{"formula": "4H-carborundum", "case": "nearest-neighbor H_i–Ge_Si pair, at a cubic (k) Si lattice site, total spin moment 1 μB in the 0 charge state and 0 μB in the -1 charge state", "xc": "DD-r²SCAN + one-dimensional multiphonon theory with HSE06 coupling", "remark": "one charge is never the lowest (negative U); the pair isn't bound at some charges; such values missed their lab check badly, and real capture can be far faster", "electron-capture cross section of the 0 charge state at room temperature, direct multiphonon process [cm²]": 2.3e-20}
{"formula": "hafnon (hafnium(IV) silicate)", "case": "nearest-neighbor H_i–Si_Hf pair, charge 0, spin 1/2, about C1 symmetry, nucleus: O with 2 Si at 1.66 to 1.68 Å and 1 Hf at 2.31 Å, 1.68 Å from the atom with the most spin", "xc": "PBEsol on HSE06 geometries", "remark": "this charge is never the stable one", "¹⁷O Fermi contact term [MHz]": -49.5, "¹⁷O anisotropic HFCC A_aniso (A∥ = A_iso + 2A_aniso) [MHz]": -6.93, "CQ(¹⁷O) [MHz]": -4.68, "site spin magnetisation (Voronoi-cell integration) [electrons]": 0.042}
{"formula": "amorphous oxide with a metal composition of In:Ga:Zn = 1:4:1", "case": "O atom (bonded to 1 In and 2 Ga; to 2 Ga and 1 Zn without the defect; 2.50 Å from the defect) at an O vacancy holding one H (charge +1; as H on metal; the missing O was bonded to 1 In and 2 Ga; nearest metals Ga at 2.0 Å, In at 2.1 Å, Ga at 2.2 Å, Ga at 3.1 Å and In at 3.6 Å)", "xc": "DFT-r2SCAN", "remark": "not checked against measurements; a learned potential made the glass; without the cell's charged background, about 0.2 eV higher per unit of positive charge; with the core hole its sign may differ", "O 1s XPS binding energy shift (initial-state approximation) referenced to the mean of all O sites in the defect-free film [eV]": -0.02, "initial-state oxygen 1s core-electron binding energy minus that of the same atom without the defect [eV]": 0.00}
{"formula": "C2H6/Ti(0001), clean surface", "case": "molecular adsorbate, areal density 0.84 nm⁻²", "xc": "vdW-DF2", "remark": "the same calculation in r2SCAN+rVV10 missed its lab check", "adsorption energy, defined as E(adsorbate/surface) − E(surface) − E(free adsorbate) [eV]": -0.16}
{"formula": "a-InZnO (In:Zn = 1:2)", "case": "O atom (of a hydroxyl; neighbours Zn at 2.11 Å (which has 5 O), Zn at 2.13 Å (4 O), In at 2.32 Å (5 O); H at 0.989 Å; 0.99 Å from the defect) at interstitial H (charge +1; as a hydroxyl; nearest metals Zn at 2.4 Å, Zn at 2.5 Å, Zn at 2.6 Å, In at 2.7 Å and Zn at 3.0 Å), 1 eV smearing, energy calibration from the experimental ZnO peak position", "xc": "r²SCAN with a full core hole", "remark": "not checked against measurements; a learned potential made the glass", "O K-edge XAS peak cross-section (1st of 2 peaks) [Mb]": 1.47, "peak absorption cross section at the oxygen K edge (2nd peak out of 2) [Mb]": 0.38}
{"formula": "β-Si3N4(0001) with OH at 6.0 × 10¹⁴ cm⁻² and NH at 6.0 × 10¹⁴ cm⁻²", "case": "ordered monolayer of the silanetriol C11H24O3Si (O-H* + R-Si(OH)3 → O-Si(OH)2R* + H2O, R = undec-10-enyl)", "xc": "BEEF-vdW on rev-vdW-DF2 geometries", "remark": "not checked against measurements; the silanes aren't cross-linked; the uncoated surface has a lower, rebuilt form; a small difference, which magnifies errors", "grafting energy per additional molecule between grafting densities of 2.00 and 4.00 nm⁻² (negative = favourable) [eV]": -0.2}
{"formula": "(Sc, V):ZrO2, antipolar orthorhombic Pbca, Sc/(all cations) = 6.25%, V/(all cations) = 6.25%", "case": "zero stress, one Zr28Sc2V2O64 special quasirandom structure (SQS)", "xc": "HSE06 on r²SCAN+rVV10 geometries", "remark": "not checked against measurements", "calculated electronic band gap (counting any defect levels) [eV]": 3.21}
{"formula": "titanium monosilicide", "sg": "Pnma", "case": "point defect Ir_i", "xc": "DFT-r2SCAN", "remark": "not checked against measurements", "heat of solution of Ir from bulk iridium [eV]": 3.05}
{"formula": "MgZnO2 (Pmc21) with Sn on 12.5% of the Mg sites (2.6×10²¹ cm⁻³)", "case": "ordered alloy, periodic array of neutral dopants, at the undoped r2SCAN lattice, no spin-orbit coupling", "xc": "HSE06 on r²SCAN geometries", "remark": "not checked against measurements; the host is distorted throughout the cell; the conduction band edge is ill-defined", "shift of the lowest split CBM level upon doping [eV]": -2.462, "CB-edge spectral weight in the lowest split level [%]": 38, "dopant-induced shift of the second-lowest CBM sublevel [eV]": 0.990, "spectral weight of the second-lowest CBM-derived level [%]": 57}
{"formula": "amorphous oxide with a metal composition of In:Ga:Zn = 5:1:3", "case": "metal with a share of the trapped electrons at an O vacancy (charge 0)", "xc": "DFT-r2SCAN", "remark": "such values missed their lab check, which had only other elements; a learned potential made the glass; some sites may ionize in a larger cell; some sites aren't minima in HSE06", "absolute value of C_Q(¹¹⁵In), averaged over the 9 sites with 5-fold oxygen coordination [MHz]": 170}
{"formula": "missing O atom near the interface of a HfO2 film on Ge(001)", "case": "0.2 Å into the amorphous HfO2 from interface 2, the lower (001) face of Ge against HfO2, at a site bonded to 2 Ge + 1 Hf", "xc": "DFT-r2SCAN", "remark": "one site in one model; shallow levels aren't counted; includes a wider rearrangement of the stack", "equilibrium charge state for any Fermi level position in the Ge gap [e]": 0.00}
{"formula": "the gas-phase ligand exchange Ni(CH2CHCH2)2 + GeH4 → NiH(CH2CHCH2) + GeH3CH2CHCH2", "xc": "ωB97X-D3(BJ)", "Ni–C bond distance (reacting bond, first reactant) [Å]": 1.97, "Mayer bond order in reactant 1 of the Ni–C bond involved in the reaction": 1.75, "Hirshfeld partial charge on the Ni atom of the first reactant [e]": 0.10, "Ge–H interatomic distance for the bond undergoing reaction in the second reactant [Å]": 1.53, "MBO of the reacting Ge–H bond in reactant 2": 0.96, "Hirshfeld charge on Ge in the second reactant [e]": 0.24}
{"formula": "interstitial F at the metastable form of the coincidence interface of C54 TiSi2(001) with N-terminated TiN(111)", "case": "one solute atom per 1.38 nm², matched at 7:19 surface cells, rotated by 4.2°, TiN strained by -3.1% and -3.6%, with a the shortest axis and c the longest", "xc": "DFT-PBEsol", "remark": "the same calculation in r2SCAN missed its lab check; an idealized interface, with no sites tried inside the TiN; the clean interface may be only metastable; the fracture surfaces are metastable; the conductor would break within itself first", "Rice-Wang strengthening energy per solute atom (positive = strengthening, negative = embrittling), solute remaining on the TiN surface [eV]": -0.64}
{"formula": "scission of the Si-N bond of Si(NHSiH3)(OH)2-NHSiH3 (a Si3N4 model cluster) by H2PO4⁻ in aqueous solution", "case": "3 additional explicit waters, etchant concentration 1 mol/L, associative mechanism, alternative to the lowest-energy path located", "xc": "LC-ωPBE-D3(BJ)/SMD//B3LYP-D4", "remark": "this method missed its lab check; ωB97M-V's Si-N barriers are far below those from measured etch rates", "free energy of activation ΔG_act (25 °C, max. rise from reactants or any prior minimum) [kJ mol⁻¹]": 56.2}
{"formula": "bare CoSi2(111), ending in a Si-Co-Si trilayer", "case": "recoil ejection of Si from the surface, kick along the outward normal to the Si atom, which has 3 Si-Si and 3 Si-Co bonds to the surface and is outermost, 1.10 nm² cell at 0 K, one trajectory after a recoil of 6.962 eV", "xc": "r²SCAN molecular dynamics", "max. Si restoring force [eV/Å]": 2.83, "upward displacement of the Si atom at maximum force [Å]": 1.34, "angle between the flight direction and the surface normal as the Si comes clear [deg]": 1, "parallel kinetic energy E∥ of Si on clearing the surface [eV]": 0.00, "slab kinetic energy at the moment of Si escape [eV]": 0.09, "maximum atomic displacement in the slab as the Si atom clears the surface [Å]": 0.37}
{"formula": "α-cristobalite SiO2(101) slab bearing 4.9 single silanols (≡Si-OH) per square nanometer of surface", "case": "band of the Si-O stretch of O bonded to Si and Zn (mixed with the Zn-O stretch of O bonded to Si and Zn; one mode per cell) at the reacting site before the step Zn-O-H* + HfCl4 → Zn-O-HfCl3* + HCl (earlier: ZnMe2 binds at O-H and loses Me as CH4, then H2O replaces the grafted group's Me with OH, releasing CH4), A_cell = 1.6 nm²", "xc": "DFT-PBEsol", "average bond length for the stretching mode [Å]": 1.596}
{"formula": "WSi2", "sg": "I4/mmm", "case": "Sb on W's site, rich limits set by the pure elements or spontaneous vacancies, ignoring other compounds", "xc": "optB86b-vdW on r²SCAN geometries", "remark": "not checked against measurements; may not be converged with the cell's size", "solution energy of Sb under W-rich conditions, relative to bulk Sb [eV]": 6.69, "solution energy of Sb under Si-rich conditions, relative to bulk Sb [eV]": 5.77}
{"formula": "cubic BAs", "sg": "F-43m, cubic", "case": "Zn dopant on a B site, energetically preferred configuration in each charge state", "xc": "DD-r²SCAN", "remark": "not checked against measurements", "Ω_rel at q = 0 [Å3]": 14.3, "strain derivative of the formation energy in charge state 0 under tensile biaxial strain in the (001) plane [meV/%]": -200, "strain derivative of the defect formation energy for uniaxial stress along [110] (tensile strain positive), charge state 0, minimum over defect orientations [meV/%]": -125, "rate of change of the formation energy with uniaxial-stress tensile strain along [110], q = 0, highest value over orientations [meV/%]": -71}
{"formula": "pristine TiN (100) facet", "case": "Si atom (bonded to 3 O and C, and to N of the surface) of intact adsorbed Si(nPr)(OMe)3, surface concentration Γ = 0.56 nm⁻²", "xc": "r²SCAN ΔSCF on r²SCAN+rVV10 geometries", "remark": "not checked against measurements; the hole is probably overscreened in this small cell", "core-level Si 2p3/2 binding-energy shift (relative to Si bonded to 3 O and C in gaseous Si(nPr)(OMe)3, after adding the adsorbate-free surface's work function) [eV]": -1.72, "final-state (screening) part of the Si 2p3/2 shift (relative to Si bonded to 3 O and C in gaseous Si(nPr)(OMe)3, after adding the adsorbate-free surface's work function) [eV]": -2.39}
{"formula": "decomposition of surface-bound CH3OH to surface-bound CH3O and H on Mo(110) with 2.9 coadsorbed (CH3)3CN per nm²", "case": "lateral cell area: 1.75 nm²", "xc": "RPBE//rev-vdW-DF2", "remark": "any barrier to entering the layer is left out", "transition-state energy referenced to the vapor-phase reactant [eV]": 0.76}
{"formula": "gas-phase silylation reaction ZrF4 + SiH2Cl2 → Zr(SiHCl2)F3 + HF", "xc": "ωB97M-V//ωB97X-D3(BJ)", "remark": "not checked against measurements; the saddle lies below the separated products", "activation enthalpy at 298 K relative to the separated reactants on the singlet surface [kJ mol⁻¹]": 200.9}
{"formula": "(2×1)-reconstructed Si(001) with all other surface sites left bare", "case": "band of the C-H stretch of CH bonded to three Si (one mode per cell) at the reacting site before the step Cl* + H* → HCl(g) (at neighbouring atoms of two dimers in one row (Si-Cl and C-H)), A_cell = 2.4 nm²", "xc": "r²SCAN+rVV10", "harmonic wavenumber [cm-1]": 3001, "anharmonic frequency (Morse estimate) [cm-1]": 2867, "harmonic wavenumber after deuteration (H → D) [cm-1]": 2202}
{"formula": "gaseous W(CO)2(NH3)", "case": "name: amminedicarbonyltungsten", "xc": "G0W0@ωB97X-D3(BJ)//ωB97X-D3(BJ)", "remark": "not checked against measurements", "binding energy of the occupied level numbered 1 from the HOMO, degenerate sets counted once [eV]": 6.3, "binding energy of the occupied level numbered 2 from the HOMO, degenerate sets counted once [eV]": 6.8, "binding energy of the occupied level numbered 3 from the HOMO, degenerate sets counted once [eV]": 6.9, "binding energy of the occupied level numbered 4 from the HOMO, degenerate sets counted once [eV]": 7.0, "binding energy of the occupied level numbered 5 from the HOMO, degenerate sets counted once [eV]": 7.5, "binding energy of the occupied level numbered 6 from the HOMO, degenerate sets counted once [eV]": 12.5}
{"formula": "tantalum nitride Ta4N3", "sg": "I4/mmm", "case": "Au substituting for N, vacancy-ordered rock-salt structure, the lowest of the inequivalent sites", "xc": "RPBE on r²SCAN geometries", "remark": "not checked against measurements", "E_sol(Au) vs. bulk Au and N2 [eV]": 7.32}